Calculated properties

Within HSE06@PBE, a N_O center in calcite-type GaBO₃ (4.17% N) is found to have a calculated HOMO-LUMO gap of 3.510 eV, a total magnetic moment per cell of 1 Bohr magnetons and a largest single-site spin moment (m_max) of 0.295 Bohr magnetons.

ScAl₂InO₆ (space group #146) was studied in PBEsol, where its calculated VBM–CBM gap equals 3.5 eV.

The (110) facet of zinc-blende AlP (space group #216) (7.7 Å film) was studied in HSE06, where its calculated minimum direct band gap equals 2.552 eV. Experiment gives bulk AlP (zincblende, F-43m) a smallest direct gap of 3.63 eV (at zone centre, extrapolated to 0 K).

tetragonal SrZrO₃ was studied in r²SCAN, where its highest zone-center phonon frequency of the computed cell equals 807.7 cm^-1.

Within revTPSS, a V_Sn⁰ center in MgCuSn (space group #216) (24-atom cell, from the pure elements) (remark: doubtful: it includes the strain energy of another functional's geometry) is found to have an E_f of 2.6 eV.

The (001) facet of rock-salt HfN (space group #225) (4.5 Å film) was studied in PBE, where its workfunction equals 2.8 eV. Measurements on HfN (Fm-3m) find a work function of 3.7 eV.

Within PBE, the (11-20) surface of SrAuBi (space group P63/mmc) (7.3 Å film) (remark: doubtful) is found to have a workfunction of 3.8 eV.

Within r²SCAN, the (110) facet of Heusler MnRh₂Sn (8.8 Å film) is found to have a D(E) averaged from about 0.2 eV below to about 0.2 eV above E_F of 0.475 states/eV per atom, a spin polarisation of the electronic states near the Fermi level of 7.82 % and a largest single-site spin moment (m_max) of 4.169 Bohr magnetons.